First-principles data

H3O7UV (P21/c) by r2SCAN+rVV10 → hull distance 12 meV atom⁻¹, atomisation energy per atom 5.36 eV per atom, theoretical density 4.92 g/cm3, SOC-corrected formation energy -2.216 eV per atom
C17H23Cl2N3O2Zn (P1) by r2SCAN+rVV10 → hull distance 170 meV atom⁻¹, atomisation energy per atom 4.60 eV per atom, theoretical density 1.60 g/cm3
ZrFe2Ba3O8 (P-3m1) by r2SCAN+U → hull distance 62 meV atom⁻¹, theoretical density 5.50 g/cm3
C15H10Br2O (P-1) by r2SCAN+rVV10 → hull distance 289 meV atom⁻¹, atomisation energy per atom 5.12 eV per atom, theoretical density 1.90 g/cm3